Formula, Functional, Length of the first reactant's zinc–carbon bond undergoing reaction [angstrom], Mayer bond order of the first reactant's reacting zinc–carbon bond, Hirshfeld charge of Zn in the first reactant [e], d(H–N) of the reacting bond in the second reactant [angstrom], H–N Mayer bond order in the second reactant (reacting bond)
protolysis reaction Zn(C₂H₅)₂(g) + (CH₃)₃CNH₂(g) → Zn((CH₃)₃CNH)(C₂H₅)(g) + C₂H₆(g), ωB97X-D3(BJ), 1.96, 0.97, 0.48, 1.02, 0.99